Calculated properties

Compound, Case, Functional, Remark, Harmonic wavenumber (intensity-weighted mean) [cm-1]
hydroxylated m-HfO2(-111) with 2.3 terminal and 2.3 bridging OH groups per nm², "band of the symmetric Ga-C stretch of CH2 bonded to C and Ga (2 modes per cell) at the reacting site after the step O-H* + GaEt3 → O-GaEt2* + C2H6, 1.3 nm² surface cell", rev-vdW-DF2, "such values missed their lab check in r2SCAN+rVV10; the product may have lower forms; less sure, as it couples to atoms that were held", 486